Simulation summary

Compound & Space group & Case & Method & Remark & Result \\
\hline
reaction Hf(N(CH3)2)3(NH3)* → Hf(N(CH3)2)3(NH2)* + H* on Hf/N-terminated HfN(100) & - & - & harmonic transition-state theory on optB88-vdW//rev-vdW-DF2 & the same calculation in rev-vdW-DF2 missed its lab check on barriers; the barrier may be too low, as DFT didn't follow the whole path & log10(k_1/s⁻¹), forward step, T = 200 °C 9.9; log10(k_1/s⁻¹), forward step, T = 300 °C 10.3; log10(k_1/s⁻¹), forward step, T = 400 °C 10.5; log10 of the reverse rate coefficient in s⁻¹ per surface site at 300 °C, for unit coverages of the reacting species -7.9 \\
formation of cyclo[CCH(O)CH2CH2CCHCHCH]* and H* from cyclo[CCH(O)CH2CH2CCHCHCH2]* on the Rh(100) facet & - & - & optB88-vdW//rev-vdW-DF2 & not checked against measurements & reaction energy with each species adsorbed separately -0.26 eV \\
wet-etch cleavage of the Si–P bond of SiF3–PH2 (Si:P cluster model) by OH⁻(aq) & - & associative attack at 1 molar etchant, with 3 more water molecules included explicitly & DLPNO-CCSD(T)/CBS//B3LYP-D4 plus ωB97M-V/SMD solvation & this method missed its lab check; in ωB97M-V/SMD it lies below a neighboring minimum, so is no barrier from that side & Gibbs free energy of TS3 (H transfer) relative to the separated reactants at 25 °C -41.9 kJ/mol \\
Ru(0001), with a quarter layer of O in hcp hollows (2×2) & - & band of the C-C stretch of CH bonded to two C and Ru (mixed with the bend of CH bonded to two C and Ru; the highest in wavenumber of 4 such; 2 modes per cell) at the reacting site after the step RuCp2 → Ru(C5H5)* + C5H5*, 1.0 nm² surface cell & r²SCAN+rVV10 & not checked against measurements; the product may have lower forms & I_IR per cell (E ⊥ surface) 0.1 km/mol \\
non-crystalline Ga-Zn oxide of metal composition Ga:Zn = 5:1 & - & O atom (bonded to 3 Ga; 3.77 Å from the defect) at an O vacancy holding one H (charge +1; as H on metal; the missing O was bonded to 2 Ga and 1 Zn; nearest metals Ga at 2.0 Å, Ga at 2.0 Å, Zn at 2.6 Å, Ga at 3.1 Å and Ga at 3.3 Å) & LAK on r²SCAN geometries & such values missed their lab check; a learned potential made the glass & ¹⁷O quadrupolar coupling constant C_Q 5.10 MHz \\
gaseous PEt & - & name: ethylphosphorus & G0W0@ωB97X-D3(BJ)//ωB97X-D3(BJ) & not checked against measurements & IE of occupied level 7, numbered from the top with degenerate levels merged 14.9 eV; IE of occupied level 8, numbered from the top with degenerate levels merged 15.9 eV; IE of occupied level 9, numbered from the top with degenerate levels merged 16.8 eV; IE of occupied level 10, numbered from the top with degenerate levels merged 18.2 eV; IE of occupied level 11, numbered from the top with degenerate levels merged 21.1 eV; IE of occupied level 12, numbered from the top with degenerate levels merged 21.3 eV \\
gas-phase dissociation ZrCl(NMe2)⁺ → ZrCl + NMe2⁺ (rearranged) & - & - & ωB97M-V//ωB97X-D3(BJ) & not checked against measurements; a ground state's spin is unsure & D(0 K) 3.59 eV \\
Ir(111) with 0.25 ML of O in fcc hollows, (2×2) & - & band of the bend of CH bonded to two C and Ir (mixed with the C-C stretch of CH bonded to two C and Ir; the 5th highest in wavenumber of 6 such; 4 modes per cell) at the reacting site after the step RuCp2 → Ru(C5H5)* + C5H5*, 1.0 nm² surface cell & rev-vdW-DF2 & such values missed their lab check in r2SCAN+rVV10; the product may have lower forms & intensity-weighted ⟨ν̃_harm⟩ 928 cm⁻¹ \\
the gas-phase protolysis Sc(NH2)Cl2 + NH3 → Sc(NH2)2Cl + HCl & - & - & collision-limit rate theory on r²SCAN-D4//ωB97X-D3(BJ) & the same calculation in ωB97M-V missed its lab check on rates; no saddle was found, and the real rate may be far lower; the pair may be trapped as a complex & log10 k_∞ at 100 °C (upper limit, k_∞ in cm³ molecule⁻¹ s⁻¹) -24.8; log10 k_∞ at 200 °C (upper limit, k_∞ in cm³ molecule⁻¹ s⁻¹) -21.4; log10 k_∞ at 300 °C (upper limit, k_∞ in cm³ molecule⁻¹ s⁻¹) -19.2; log10 k_∞ at 400 °C (upper limit, k_∞ in cm³ molecule⁻¹ s⁻¹) -17.6 \\
hydroxylated monoclinic HfO2(-111) slab carrying 2.3 bridging and 2.3 terminal OH groups per square nanometer & - & band of the symmetric Mo-F stretch of F bonded to Mo (one mode per cell) at the reacting site after the step O-H* + MoF6 → O-MoF5* + HF, 1.3 nm² surface cell & GGA-PBEsol & such values missed their lab check in r2SCAN+rVV10; other bonds also changed, which the equation doesn't show; the product may have lower forms & harmonic wavenumber 692 cm⁻¹ \\
C on Ga's site with added H near the interface of Al2O3 on GaN(0001) & - & in the GaN, 1.3 Å away from interface 1 with Al2O3, gallium face (0001) & TASK & one site in one model; the passivant doesn't stay bonded at the defect; its depth differs with its charge; the same calculation in HSE06 missed its lab check & E(+2/0) − E_V, with E_V of GaN 1.36 eV \\
diniobium nitride & #162 & Au substitutional on N, lowest of the nonequivalent sites, elemental-reference or zero-vacancy-energy bounds for the rich limits, equilibrium with other compounds disregarded & r2SCAN meta-GGA & not checked against measurements & Au impurity formation energy in the Nb-rich limit, referenced to bulk Au 4.92 eV; Au impurity formation energy in the N-rich limit, referenced to bulk Au 8.07 eV \\
gas-phase insertion pathway from Ti(CH3)Cl3 + SiF2 to Ti(SiF2CH3)Cl3 & - & - & ωB97M-V//ωB97X-D3(BJ) & this method missed its lab check on transition metals' reaction enthalpies & reaction enthalpy ΔH_r (298 K) -126.6 kJ/mol; ΔG_r at 1 bar and 100 °C -64.9 kJ/mol; ΔG_r at 1 bar and 200 °C -46.9 kJ/mol; ΔG_r at 1 bar and 300 °C -28.7 kJ/mol; ΔG_r at 1 bar and 400 °C -10.5 kJ/mol \\
bare Mo(110) surface & - & band of the torsion of CH3 bonded to three Mo (mixed with the rock of CH3 bonded to three Mo; one mode per cell) at the reacting site after the step AlMe3 → AlMe2* + Me*, 1.1 nm² surface cell & rev-vdW-DF2 & not checked against measurements; the product may have lower forms & I_IR per cell (E ⊥ surface) 0.0 km/mol \\
non-crystalline Ga-Zn oxide of metal composition Ga:Zn = 1:2 & - & Zn atom (bonded to 4 O; 3.36 Å from the defect) at an O vacancy (charge 0; the missing O was bonded to 2 Ga and 1 Zn; nearest metals Zn at 1.5 Å, Ga at 1.9 Å, Ga at 2.4 Å, Zn at 3.2 Å and Zn at 3.4 Å) & LAK on r²SCAN geometries & such values missed their lab check; a learned potential made the glass & C_Q (e²qQ/h) of ⁶⁷Zn 19.9 MHz \\
the reactant complex of the gas-phase protolysis In(CH3)3 + CH3SH → In(CH3S)(CH3)2 + CH4 & - & singlet & ωB97X-D3(BJ) & - & separation of the hydrogen and carbon atoms between which the reaction forms a bond 3.40 Å; Mayer bond order for the hydrogen–carbon bond established in the course of the reaction 0.00 \\
gas-phase complex formed between NbF5 and CH3C(O)OH before protolysis releases HF and leaves Nb(CH3C(O)O)F4 & - & S = 0 & ωB97X-D3(BJ) & - & Nb–F separation for the bond that undergoes scission in the reaction 1.94 Å; MBO of the Nb–F bond that breaks in the reaction 0.71; H–O separation for the bond that undergoes scission in the reaction 0.99 Å; MBO of the H–O bond that breaks in the reaction 0.89; separation of the niobium and oxygen atoms between which the reaction forms a bond 2.20 Å; Mayer bond order for the niobium–oxygen bond established in the course of the reaction 0.36 \\
sapphire (alumina) & - & F–Hf complex (FO–HfAl), charge +1, spin 1/2, about C1 symmetry, nucleus: O with 4 Al at 1.83 to 2.01 Å, 3.48 Å from the atom with the most spin & DD-PBE0 on HSE06 geometries & - & ¹⁷O hyperfine coupling (A_xx + A_yy + A_zz)/3 -16.3 MHz; anisotropic part b of the ¹⁷O hyperfine interaction (A∥ = a_iso + 2b) -1.69 MHz; quadrupolar coupling constant χ of oxygen-17 2.15 MHz; ∫(ρ↑ − ρ↓) dV over the atom's Voronoi cell 0.015 electrons \\
β-Si3N4(10-10) slab terminated by 4.5 NH2 and 4.5 NH per square nanometer of surface & - & C atom (in C5H7O2, which has no bond to the surface; bonded to 3 H and C; one of 2 alike) of reacted acetylacetone (enol) (split into C5H7O2 (with no bond to the surface) and H (on N)), coverage 0.76 × 10¹⁴ cm⁻² & PBEsol ΔSCF on r²SCAN+rVV10 geometries & its lab check passed, but had no case like this; other products may be lower & C 1s core ionization energy (relative to the vacuum level of the surface with no adsorbate, calibrated using one experimental peak) 289.21 eV \\
Ru substituting for Ni at the coincidence interface of Si-terminated NiSi2(111) with O-terminated α-quartz SiO2(0001) & - & one solute atom per 0.88 nm², with SiO2 strained 2.4% and 2.4% to fit a 7:4 surface-cell match at 19.1° rotation & r2SCAN meta-GGA & this method missed its lab check; an idealized interface, with no sites tried inside the SiO2; the partner has distorted; the conductor would break within itself first; the bare oxygen-rich face may have a lower form & Rice-Wang ΔW_sep per solute, solute retained on the cleaved NiSi2 surface (< 0 embrittling) 0.19 eV; areal change in work of separation caused by the solute (negative if embrittling), solute on the NiSi2 fracture surface 0.03 J/m^2 \\
near-interface C_O with added H in a-SiO2/a-InGaZnO4 (model 2) & - & d_int = 1.9 Å (in a-InGaZnO4, from interface #1) & r2SCAN meta-GGA & one site in one model; the passivant doesn't stay bonded at the defect; its depth differs with its charge; this method missed its lab check & oxygen-hydrogen bond length, charge state +7 0.973 Å; harmonic O-H bond-stretching frequency, q = +7 3668 cm⁻¹; anharmonic O–H stretching frequency, charge state +7 3495 cm⁻¹; harmonic O–deuterium stretch wavenumber, q = +7 2670 cm⁻¹; anharmonic O-D stretch wavenumber at charge state +7 2578 cm⁻¹ \\
•As(Ga2As) dangling bond near the Al2O3/GaAs(001) interface with As termination & - & 1.6 Å into the GaAs from interface 2, the lower As-terminated (001) face of GaAs against Al2O3, total charge 0, reaction: among the atoms of As-H + HF, a step that breaks As-H, As-H, Ga-As and Al-F and forms As-As, As-H, Ga-H, Al-F, O-Al and Al-F & r2SCAN meta-GGA & one path at one site in one model; a more direct path may be much lower; an end point may not be fully relaxed; more than one step, with one saddle converged; the path dips below its start; only H's modes are counted, with one too many at the saddle; not checked against measurements & ΔZPE of the forward barrier for H -0.026 eV; zero-point vibrational energy (ZPVE) correction to the forward barrier height, deuterium case -0.018 eV; zero-point energy correction to the reverse barrier for hydrogen -0.012 eV; zero-point energy correction to the reverse barrier for deuterium -0.009 eV; zero-point energy of the products minus that of the reactants, with hydrogen -0.013 eV; reaction-energy shift from zero-point motion for ²H -0.010 eV \\
wurtzite gallium nitride & - & Fe–Sc complex (FeGa–ScGa), charge +1, spin 2, about C1 symmetry, nucleus: Ga with 4 N at 1.92 to 1.98 Å, 3.23 Å from the atom with the most spin & DD-PBE0 on HSE06 geometries & - & ⁶⁹Ga nuclear quadrupole coupling eQV_zz/h 18.2 MHz; ∫(ρ↑ − ρ↓) dV over the atom's Voronoi cell 0.015 electrons \\
cubic scandium oxide & No. 206 & Sc monovacancy (VSc), Sc site with O coordination number 6 and average bond distance 2.12 Å, supercell moment 1 μB for charge +2, 0 μB for charge +1 & HSE06 hybrid DFT & the same atoms are lower as another defect; the spin is unsure; may be a broken-symmetry spin state & (2+/+) CTL above the VBM 0.69 eV; (2+/+) CTL below the CBM 5.02 eV \\
As2Se3 in the amorphous state & - & one He atom & r²SCAN on r²SCAN+rVV10 geometries & not checked against measurements; a learned potential made the glass; in some cells a lower path may be missing, or the top is approximate, as no saddle converged & median permeation barrier over 5 cells (highest point on the lowest-barrier path through the glass, relative to the free gas) 0.53 eV; activation energy for diffusion, from the most stable site to the top of the easiest path through the glass (median of 5 cells) 0.44 eV \\
rutile titanium dioxide & No. 136 & vanadium replacing Ti, total spin moment of 0 μB in the +1 charge state and 1 μB in the 0 charge state & HISS & depends on the cell's size; the host also self-traps holes; such barriers missed their lab check, and real ones can be far lower & classical hole-capture energy barrier from the crossing of the configuration-coordinate curves, initial charge 0 0.06 eV; activation barrier for capture of a hole at charge 0, Marcus model 0.01 eV \\
Ge(111), with one H on each top Ge atom & - & etch step (*Ge)GeCl3 + H2O(g) → *GeH + GeCl3(OH)(g) (H2O breaking the last Ge-Ge back bond), 1.25 nm² cell & transition-state theory on r²SCAN+rVV10 & this method missed its lab check on barriers & log10 of the reaction rate per free site in s⁻¹ from the gas phase at 1 Torr and 25 °C -30.4; log10 of the reaction rate per free site in s⁻¹ from the gas phase at 1 Torr and 250 °C -16.4; log10 of the reaction rate per free site in s⁻¹ from the gas phase at 1 Torr and 600 °C -8.8; log10 of the elementary-step rate constant in s⁻¹ from the adsorbed state at T = 25 °C -25.5; log10 of the elementary-step rate constant in s⁻¹ from the adsorbed state at T = 250 °C -9.9; log10 of the elementary-step rate constant in s⁻¹ from the adsorbed state at T = 600 °C -1.7 \\
6-layer WS2 with AbA CaC AbA CaC AbA BcB stacking & - & stacking listed bottom to top, anions in uppercase & HSE06 on r²SCAN+rVV10 geometries & not checked against measurements & Γ-point valence band edge referenced to the upper vacuum level -5.573 eV; proportion of the valence-band-edge state localised in layer 1 from the bottom 3 %; proportion of the valence-band-edge state localised in layer 2 from the bottom 14 %; proportion of the valence-band-edge state localised in layer 3 from the bottom 28 %; proportion of the valence-band-edge state localised in layer 4 from the bottom 29 %; proportion of the valence-band-edge state localised in layer 5 from the bottom 21 % \\
α-quartz SiO2 & P3221 & Al on Si's site next to S on O's site, charge 0, spin 1/2, about C1 symmetry, nucleus: O with 2 Si at 1.61 to 1.62 Å, 3.36 Å from the atom with the most spin & DD-PBE0 on HSE06 geometries & - & ¹⁷O hyperfine coupling (A_xx + A_yy + A_zz)/3 -4.94 MHz; anisotropic part b of the ¹⁷O hyperfine interaction (A∥ = a_iso + 2b) -1.34 MHz; quadrupolar coupling constant χ of oxygen-17 -5.42 MHz; ∫(ρ↑ − ρ↓) dV over the atom's Voronoi cell 0.011 electrons \\
TiN(111) with a complete NH monolayer at the would-be N positions & - & surface N atom (bonded to 3 Ti, and to C of the adsorbate; 0.2 Å above the adsorbate-free surface's top heavy atom) beside intact adsorbed CO, coverage 1.08 × 10¹⁴ cm⁻² & r²SCAN ΔSCF on r²SCAN+rVV10 geometries & its lab check passed, but had no case like this; an idealized termination; a bond of the surface opens & N 1s core-level binding energy relative to E_F (calibrated against one experimental peak) 399.33 eV; N 1s core-level shift with respect to the substrate line 2.11 eV; ΔBE_initial(N 1s) vs. substrate peak 0.74 eV; screening component of the substrate-referenced nitrogen 1s binding-energy shift 1.37 eV \\
gas-phase ligand exchange Cu(acac)2 + Si2H6 → CuH(acac) + CH3C(O)CHC(CH3)OSiH2SiH3 & - & acac: acetylacetonate & ωB97M-V//ωB97X-D3(BJ) & not checked against measurements & reaction enthalpy ΔH_r (298 K) 109.7 kJ/mol; ΔG_r at 1 bar and 100 °C 95.8 kJ/mol; ΔG_r at 1 bar and 200 °C 91.8 kJ/mol; ΔG_r at 1 bar and 300 °C 87.7 kJ/mol; ΔG_r at 1 bar and 400 °C 83.6 kJ/mol \\
HCN adsorbed on Al-terminated D023-ZrAl3(110) & - & - & rev-vdW-DF2 & this method missed its lab check & E_ad (negative = bound) -1.88 eV; formation energy (gas-phase references: CH4, NH3, H2) 1.34 eV \\